Computed values

Task: estimate the DFT (r2SCAN) result for an In atom (bonded to 6 O at 2.11 to 2.40 Å) in amorphous InGaZnO4 (defect-free, quenched sample 8) (remark: such values missed their lab check, which had only other elements; a learned potential made the glass).
Answer: indium-115 quadrupolar coupling C_Q 151 MHz and quadrupolar asymmetry 0.74